Formula & Space group & Functional & Result \\
\hline
Ca3Cu2Ni(PO4)4 & P21 & r²SCAN+U & calculated minimum direct band gap 1.53 eV \\
KAgCl2 & P21/c & DFT-HSE06 & calculated minimum direct band gap 3.78 eV; calculated band gap with SOC 3.63 eV \\
NiPd3O6 & Cmmm & r²SCAN+U & calculated minimum direct band gap 0.29 eV \\
CsLiMnSe2 & I-4m2 & r²SCAN+rVV10 & calculated minimum direct band gap 2.63 eV \\
Sr2AlTiS5 & Cmc21 & DFT-HSE06 & calculated minimum direct band gap 2.46 eV \\
RbAgMoO4 & P21/m & DFT-HSE06 & calculated minimum direct band gap 4.17 eV; calculated band gap with SOC 4.14 eV \\
K2CuMgBr5 & Cmc21 & DFT-HSE06 & calculated minimum direct band gap 3.48 eV; calculated band gap with SOC 3.46 eV \\
BaFeN3 & Pmc21 & DFT-HSE06 & calculated minimum direct band gap 1.09 eV \\